Simulation summary

HSE06-D3(BJ)//r2SCAN+rVV10 run on OH-functionalized Si(100)-(2×1) with one OH/H pair on each dimer, identically oriented throughout the row, reaction O-H* + BCl3 → O-BCl2* + HCl (first ligand exchange), 1.18 nm² cell (remark: its k-points omit Γ, so the gap may be too wide) finished: lowest unoccupied level of the slab (after the step, with any gaseous product gone, relative to vacuum) = -3.58 eV
HSE06-D3(BJ)//r2SCAN+rVV10 run on amorphous SiO2 surface with 4.1 OH groups per square nanometer, reaction O-H* + SiH2I2 → O-SiHI2* + H2 (first ligand exchange), 1.45 nm² cell (remark: one patch of a glass that a learned potential made) finished: lowest unoccupied level of the slab (after the step, with any gaseous product gone, relative to vacuum) = -1.98 eV